First-principles data

crystal & case & method & remark & result \\
\hline
thermal ALD of Al3Sc on Al/Sc-terminated Al3Sc(111) from ScCp3, then Al(C2H5)3 & doses: 10 Pa for 2 s then 100 Pa for 10 s, with 5 s purges & a mean-field microkinetic model on optB88-vdW//rev-vdW-DF2 (worse than guessing on published processes) & this model missed its lab check; the precursor already loosens a ligand as it lands; the model has no sink for the precursor's carbon, so any that stays limits growth; no growth of Al3Sc, with solid Al4C3 favoured; that may be false, as this functional puts deposition too far uphill; the co-reactant alone keeps depositing its own metal & net growth per cycle (GPC) of Al at 100 °C 0.00 atoms/nm²; net growth per cycle (GPC) of Sc at 100 °C 0.00 atoms/nm² \\
thermal ALD, film: Al$_{3}$Ta, starting surface: Al$_{3}$Ta(110), Al-terminated, pulse sequence: TaBr$_{5}$, AlH(CH$_{3}$)$_{2}$ & doses: 10 Pa for 2 s then 100 Pa for 10 s, with 5 s purges & a mean-field microkinetic model on rev-vdW-DF2 (worse than guessing on published processes) & this model missed its lab check; saturation is unsure, as dense layers rebuild the surface; by-products leave only because the model's crowding weakens their binding; growth; the amount may depend on the film's assumed reach; the co-reactant alone keeps depositing its own metal & net growth per cycle (GPC) of Al at 200 °C 3.5 atoms/nm²; net growth per cycle (GPC) of Ta at 200 °C 1.2 atoms/nm² \\
thermal ALD of Al3Ti on Al-terminated Al3Ti(110) from TiBr4, then Al(CH3)3, then H2 & doses: 10 Pa for 2 s then 100 Pa for 10 s then 100 Pa for 10 s, with 5 s purges & a mean-field microkinetic model on RPBE//rev-vdW-DF2 (worse than guessing on published processes) & this model missed its lab check; saturation is unsure, as dense layers rebuild the surface; etching, with solid TiC favoured; that may be false, as this functional puts deposition too far uphill & net growth per cycle (GPC) of Al at 200 °C -3.1 atoms/nm²; net growth per cycle (GPC) of Ti at 200 °C -1.0 atoms/nm² \\
thermal ALD of RuAl on Al-terminated RuAl(100) from Ru(Me-amd)2(CO)2, then Al(C2H5)3 & doses: 10 Pa for 2 s then 100 Pa for 10 s, with 5 s purges, Me-amd: N,N'-dimethylacetamidinate & a mean-field microkinetic model on RPBE//rev-vdW-DF2 (worse than guessing on published processes) & this model missed its lab check; depends on steps whose barriers are unknown; growth from the precursor alone may be false; the precursor already loosens a ligand as it lands; the model has no sink for the precursor's carbon, so any that stays limits growth; no growth of RuAl; that may be false, as this functional puts deposition too far uphill; not yet steady & net growth per cycle (GPC) of Al at 400 °C 0.0092 atoms/nm²; net growth per cycle (GPC) of Ru at 400 °C 0.00 atoms/nm² \\
thermal ALD of NiAl on Al/Ni-terminated NiAl(110) from Ni(CH2CHCH2)2, then Al(N(CH3)2)3, then H2 & doses: 10 Pa for 2 s then 100 Pa for 10 s then 100 Pa for 10 s, with 5 s purges & a mean-field microkinetic model on optB88-vdW//rev-vdW-DF2 (worse than guessing on published processes) & this model missed its lab check; growth from the precursor alone may be false; the model has no sink for the precursor's carbon, so any that stays limits growth; self-limited growth, off the film's composition, with solid AlN favoured & net growth per cycle (GPC) of Al at 200 °C 1.0 atoms/nm²; net growth per cycle (GPC) of Ni at 200 °C 0.67 atoms/nm² \\
three-step thermal ALD of IrAl on the Al/Ir-terminated (110) surface of IrAl with Ir(acac)3, Al(CH$_{3}$)$_{3}$ and H$_{2}$ pulsed in that order & doses: 10 Pa for 2 s then 100 Pa for 10 s then 100 Pa for 10 s, with 5 s purges, acac: acetylacetonate & a mean-field microkinetic model on optB88-vdW//rev-vdW-DF2 (worse than guessing on published processes) & this model missed its lab check; the model has no sink for the precursor's carbon, so any that stays limits growth; the cycles deposit an excess of the co-reactant's metal, with solid Al4C3 favoured & net growth per cycle (GPC) of Al at 300 °C 1.7 atoms/nm²; net growth per cycle (GPC) of Ir at 300 °C 0.022 atoms/nm² \\
[RhCl(PF3)2]2/AlCl3/H2 thermal ALD process for RhAl on Al/Rh-terminated RhAl(110) & doses: 10 Pa for 2 s then 100 Pa for 10 s then 100 Pa for 10 s, with 5 s purges & a mean-field microkinetic model on optB88-vdW//rev-vdW-DF2 (worse than guessing on published processes) & this model missed its lab check; growth from the precursor alone may be false; no growth of RhAl; that may be false, as this functional puts deposition too far uphill; not yet steady & net growth per cycle (GPC) of Al at 100 °C 0.00 atoms/nm²; net growth per cycle (GPC) of Rh at 100 °C 0.021 atoms/nm² \\
thermal ALD of CoAl on Al/Co-terminated CoAl(110) from Co(CO)3(NO), then AlH(CH3)2 & doses: 10 Pa for 2 s then 100 Pa for 10 s, with 5 s purges & a mean-field microkinetic model on optB88-vdW//rev-vdW-DF2 (worse than guessing on published processes) & this model missed its lab check; growth from the precursor alone may be false; the model has no sink for the precursor's carbon, so any that stays limits growth; saturation is unsure, as dense layers rebuild the surface; the cycles deposit an excess of the co-reactant's metal, off the film's composition, with solid C favoured; the amount may depend on the film's assumed reach; the co-reactant alone keeps depositing its own metal & net growth per cycle (GPC) of Al at 300 °C 49 atoms/nm²; net growth per cycle (GPC) of Co at 300 °C 11 atoms/nm² \\
thermal ALD of CuAl2 on Al-terminated θ-CuAl2(001) from [CuCl]3, then Al(CH3CH(CH2)CH3)3 & doses: 10 Pa for 2 s then 100 Pa for 10 s, with 5 s purges & a mean-field microkinetic model on rev-vdW-DF2 (worse than guessing on published processes) & this model missed its lab check; growth from the precursor alone may be false; saturation is unsure, as dense layers rebuild the surface; unlimited, CVD-like growth from an endless supply of gas, off the film's composition; the amount may depend on the film's assumed reach; the co-reactant alone keeps depositing its own metal & net growth per cycle (GPC) of Al at 100 °C 3500 atoms/nm²; net growth per cycle (GPC) of Cu at 100 °C 88 atoms/nm²; net growth per cycle (GPC) of Al at 200 °C 550000 atoms/nm²; net growth per cycle (GPC) of Cu at 200 °C 89 atoms/nm² \\
thermal ALD of TiAl on Al-terminated γ-TiAl(110) from TiCpCl3, then Al(CH3)2Cl, then H2 & doses: 10 Pa for 2 s then 100 Pa for 10 s then 100 Pa for 10 s, with 5 s purges & a mean-field microkinetic model on optB88-vdW//rev-vdW-DF2 (worse than guessing on published processes) & this model missed its lab check; the model has no sink for the precursor's carbon, so any that stays limits growth; saturation is unsure, as dense layers rebuild the surface; no growth of TiAl, with solid TiC favoured; that may be false, as this functional puts deposition too far uphill & net growth per cycle (GPC) of Al at 100 °C 0.00 atoms/nm²; net growth per cycle (GPC) of Ti at 100 °C 0.00 atoms/nm²; net growth per cycle (GPC) of Al at 400 °C 0.00 atoms/nm²; net growth per cycle (GPC) of Ti at 400 °C 0.00 atoms/nm² \\